r2SCAN run on Si atom replacing Mo at the coincident-lattice interface between tetragonal MoSi2(110) and the (0001) face of Ru, 1 antisite/1.24 nm², supercell matching 7:19 surface cells, rotation θ = 4.2°, ε(Ru) = 1.6%, 1.3% (remark: not checked against measurements; an idealized interface, with no sites tried inside the Ru; a lower structure may exist; a lower, rearranged form isn't counted) finished: segregation energy from a substitutional site in bulk MoSi2 (negative if bound) (most stable site) = -3.65 eV
RPBE run on P_Si at the (114)[1-10] symmetric tilt grain boundary in C11b MoSi2, solute coverage of one atom per 0.81 nm² (remark: not checked against measurements) finished: segregation energy from a substitutional site in bulk MoSi2 (negative if bound) (most stable site) = -0.34 eV
r2SCAN run on Sb on the Si site at the coincidence interface between tetragonal MoSi2(110) and N-terminated TiN(111), solute replacing Si, d = 1.8 Å from the interface plane, solute density 1/0.71 nm⁻², coincidence cell 4:9, twist 0.1°, ε(TiN) = 0.9%, 0.6% (remark: not checked against measurements; an idealized interface, with no sites tried inside the TiN) finished: segregation energy from a substitutional site in bulk MoSi2 (negative if bound) = -0.86 eV
RPBE run on Ti_Si substitution at the coincidence-site-lattice interface between tetragonal MoSi2(110) and β-Si3N4(0001), one solute per 0.53 nm² of interface, lattice-matched at 3:1 surface cells with a 29.9° twist, mismatch strain of 3.1% and 2.8% taken up by Si3N4 (remark: not checked against measurements; an idealized interface, with no sites tried inside the Si3N4) finished: segregation energy from a substitutional site in bulk MoSi2 (negative if bound) (most stable site) = -1.66 eV
r2SCAN run on Cl substituting for Si at the coincidence interface of tetragonal MoSi2(110) with O-terminated α-quartz SiO2(0001), substituting on the most open Si site, one solute atom per 1.59 nm², matched at 9:7 surface cells, rotated by 19°, SiO2 strained by 4.4% and 4% (remark: not checked against measurements; an idealized interface, with no sites tried inside the SiO2; the partner has distorted; the solute relaxes over 1 Å off that site) finished: segregation energy from a substitutional site in bulk MoSi2 (negative if bound) = -3.83 eV
r2SCAN run on substitutional Al on a Mo site at the tetragonal MoSi2(110)/bcc Ta(110) coincidence interface, most open Mo lattice site, one substitutional solute per 1.06 nm² of interface, 3:7 surface-cell coincidence, 24.7° rotation between lattices, Ta strain 1.4% / -3.1% (remark: not checked against measurements; an idealized interface, with no sites tried inside the Ta) finished: segregation energy from a substitutional site in bulk MoSi2 (negative if bound) = -1.70 eV